Computed values

[GGA-PBE] cubic LiNiAl₂ [Fm3̄m], (110) surface, 8.3-Å-thick slab: density of states within about 0.2 eV of the Fermi energy = 0.391 states/eV per atom